compound & space group & theory & result \\
\hline
Gd3Cu4Ge4 & Immm & r2SCAN meta-GGA & bulk modulus 104 GPa \\
Y$_2$Co$_3$Ni intermetallic & R$\bar{3}$m & r2SCAN meta-GGA & mean Bader charge (Y) 1.47 e; mean Bader charge (Co) -0.68 e; mean Bader charge (Ni) -0.90 e \\